First-principles data

Task: estimate the r2SCAN meta-GGA result for Si substituting for Al at the coincidence interface of NiAl(110) with bcc Ta(110) (one solute atom per 0.70 nm², matched at 2:3 surface cells, rotated by 0°, Ta strained by 0.1% and 0.1%) (remark: not checked against measurements; an idealized interface, with no sites tried inside the Ta; the conductor would break within itself first).
Answer: free-surface segregation energy from a substitutional site in bulk NiAl (negative if bound) (solute on the Ta fracture surface) 1.43 eV